As3 Ba1 La3 S1 [P63/mmc]
functional: r²SCAN
net spin moment: 0.00 μB per atom

NiSnO3 [R-3]
functional: r2SCAN+U
net spin moment: 0.00 μB per atom